Simulation summary

Q: What does DFT-r2SCAN give for Ba₂AgGe [P2₁/m]?
A: The mean interband ε″ (800–2500 nm) is 16.

Task: estimate the DFT-r2SCAN result for Y₄Pd₂Zn [R3̄m].
Answer: mean interband ε″ (800–2500 nm) 42

Q: What does DFT-r2SCAN give for HfZr₂Ir₃ [Immm]?
A: The mean interband ε″ (800–2500 nm) is 33.

Task: estimate the DFT-r2SCAN result for CaZn₃Si [Imma].
Answer: mean interband ε″ (800–2500 nm) 26

Task: estimate the DFT-r2SCAN result for ScZrFeCo [P4mm].
Answer: mean interband ε″ (800–2500 nm) 29

Q: What does DFT-r2SCAN give for CoNi2PdN [P4/mmm]?
A: The mean interband ε″ (800–2500 nm) is 34.

Q: What does DFT-r2SCAN give for Hf6IrSb2 [P-62m]?
A: The mean interband ε″ (800–2500 nm) is 31.

Task: estimate the DFT-r2SCAN result for La₃IrGa₃Ge₂ [P6̄2m].
Answer: mean interband ε″ (800–2500 nm) 18